DFT (PBEsol) run on HfSc4N5 in Immm finished: elastic Debye temperature = 774.4 K
PET-OMAD-S (machine-learned potential) run on Ta2Ti2C3 in C2/m (remark: without LO-TO splitting) finished: highest zone-center phonon = 706 cm-1
r2SCAN meta-GGA run on Ag2BeSiSe4 in I-4 (remark: doubtful) finished: hole mass (harmonic mean over directions) = 0.475 m_e
AM05 run on InNaGe in F-43m, Mg incorporated on the Na sublattice (Mg_{Na}), sublattice concentration 1/8 (remark: doubtful: it includes the strain energy of another functional's geometry) finished: substitution energy = 0.15 eV
HSEsol+SOC run on Ga4AlP3Sb2 in Cm, (010) surface, 4.0 Å film finished: calculated smallest direct gap = 2.269 eV
HISS run on Mg2CdZnTe4 in R3m finished: calculated smallest direct gap = 2.422 eV
HISS run on Sc3ZnAl2 in P4/mmm, (110) surface, 9.3 Å film finished: work function = 3.78 eV
optB86b-vdW+U run on SnMg6O8 in Fm-3m, Cu incorporated on the Mg sublattice (Cu_{Mg}), sublattice concentration 1/24 finished: calculated widest gap near the Fermi level = 2.405 eV, calculated gap between filled and empty levels = 2.405 eV
r2SCAN meta-GGA run on LuLi3Br6 in C2 finished: lattice constant a = 6.854 Å, lattice constant b = 11.80 Å, lattice constant c = 6.844 Å
DFT (PBEsol) run on IrBa3C3N3 in P63/m, (0001) surface, film 11.4 angstroms in thickness finished: electron affinity = 1.93 eV
DFT (PBEsol) run on In2MgPo4 in I-42m finished: bulk modulus = 27 GPa
OFR2 run on filled skutterudite Pt4LaGe12, neutral interstitial C atom (C_{i}), 34 atoms per supercell finished: density of states within about 0.4 eV of the Fermi level = 0.382 states/eV per atom
MS0 run on CaF2-type platinum dialuminide, In incorporated on the Pt sublattice (In_{Pt}), sublattice concentration 1/16 (remark: doubtful) finished: substitution energy = 3.17 eV
rVV10 run on Pt2SSe3 in Cm, nanosheet, 2-layer slab (remark: doubtful) finished: ionization potential = 5.52 eV
r2SCAN+rVV10 run on CoGeTe in Pbca, (001) surface, film 5.5 angstroms in thickness finished: ionization potential = 5.14 eV
r2SCAN+SOC run on In2PdY6 in P-62m, Zr incorporated on the Y sublattice (Zr_{Y}) (14-fold site), sublattice concentration 1/18 finished: substitution energy = 0.44 eV